* NH_ads → H_ads + N_ads on the (211) surface of rhodium: harmonic transition-state theory on rev-vdW-DF2 (remark: this method missed its lab check on barriers) log10 k_fwd (s⁻¹) at 200 °C 3.4, log10 k_fwd (s⁻¹) at 300 °C 5.1, log10 k_fwd (s⁻¹) at 400 °C 6.4, log10 kb (s⁻¹ per site, unit coverages) at 300 °C 2.9
* F-transfer step from adsorbed BH2F to the Mo(111) surface, BH2F* → BH2* + F*: harmonic transition-state theory on r²SCAN+rVV10//rev-vdW-DF2 (remark: the same calculation in rev-vdW-DF2 missed its lab check on barriers) log10 k_fwd (s⁻¹) at 200 °C 12.0, log10 k_fwd (s⁻¹) at 300 °C 12.2, log10 k_fwd (s⁻¹) at 400 °C 12.3, log10 kb (s⁻¹ per site, unit coverages) at 300 °C 5.9, log10 of the reaction probability per incident gas molecule at 300 °C 0.0
* CCHCHCC* → CCHCHC* + C* on Ru(0001): harmonic transition-state theory on rev-vdW-DF2 (remark: this method missed its lab check on barriers) log10 k_fwd (s⁻¹) at 200 °C 1.7, log10 k_fwd (s⁻¹) at 300 °C 3.6, log10 k_fwd (s⁻¹) at 400 °C 5.0, log10 kb (s⁻¹ per site, unit coverages) at 300 °C -1.8
* elementary step CHCCCH2CHC* + * → CCHCH2CC* + CH* on Ir(111): harmonic transition-state theory on r²SCAN+rVV10//rev-vdW-DF2 (remark: the same calculation in rev-vdW-DF2 missed its lab check on barriers) log10 k_fwd (s⁻¹) at 200 °C 0.2, log10 k_fwd (s⁻¹) at 300 °C 2.5, log10 k_fwd (s⁻¹) at 400 °C 4.1, log10 kb (s⁻¹ per site, unit coverages) at 300 °C -0.4
* H-transfer step from adsorbed CH3C(O)NCH2 to the Cu(111) surface, CH3C(O)NCH2* → CH3C(O)NCH* + H*: harmonic transition-state theory on RPBE//rev-vdW-DF2 log10 k_fwd (s⁻¹) at 200 °C 0.5, log10 k_fwd (s⁻¹) at 300 °C 2.7, log10 k_fwd (s⁻¹) at 400 °C 4.4, log10 kb (s⁻¹ per site, unit coverages) at 300 °C 8.4, log10 of the reaction probability per incident gas molecule at 300 °C -15.6